First-principles data

We ran vdW-DF3-opt2 on the (100) tetragonal In3Zn2 surface [P4/mbm, No. 127] (10.8 Å thick film) and found that its calculated band gap is 0.0 eV.
When the (101) tetragonal Al2Co3Mo surface [P4/mmm, No. 123] (5.2 Å thick film) is calculated with DFT-LDA, the calculated band gap is 0.0 eV.
We ran HISS on ScAuIn [P-6m2] and found that its calculated band gap is 0.0 eV.
We ran r2SCAN+rVV10 on a 2D sheet of monoclinic GeSSnTe [Pm, No. 6] (1 ML) and found that its calculated band gap is 0.5 eV.
We ran HISS on orthorhombic CdGe2Mn2Re [Cccm, No. 66] and found that its calculated band gap is 0.0 eV.
When monoclinic FeGa8Ir4Mn [C2/m, No. 12] is calculated with PBEsol+DMFT, the calculated band gap is 0.0 eV.
We ran HSE06 hybrid DFT on the (11-20) surface of CsPtF6 [R-3m] (12.0 Å film) and found that its calculated band gap is 0.0 eV.
When Rb2MgSnTe4 [I-42m] is calculated with SCAN, the calculated band gap is 1.3 eV.
We ran HSEsol on Au5Zn2Ga2 [C2/m] and found that its calculated band gap is 0.0 eV.
We ran HSE06 hybrid DFT on a (001) film of RhPt2Bi4 (about 12 Å thick (on the ordered crystal's own axes), with Sn for the outermost Bi) and found that its calculated band gap is 0.0 eV.
We ran BEEF-vdW on the (10-10) surface of FrSnAs [P63mc] (11.0 Å film) and found that its calculated band gap is 0.0 eV.
When the (100) surface of CaTi2WO8 [C2/m] (10.5 Å film) is calculated with HSE06 hybrid DFT, the calculated band gap is 3.2 eV.
When Ti3TaIn2C2 [P3m1] is calculated with HSE06 hybrid DFT, the calculated band gap is 0.0 eV.
When the (11-20) surface of Pb4SSe2Te [R3m] (6.5 Å film) is calculated with HSE06 hybrid DFT, the calculated band gap is 1.1 eV.
When Sn4OF6 [P212121] is calculated with DFT (PBEsol), the calculated band gap is 3.0 eV.
We ran r2SCAN+rVV10 on the (110) tetragonal F8Fe2Hf surface [I-42m, No. 121] (7.0 Å thick film) and found that its calculated band gap is 0.9 eV.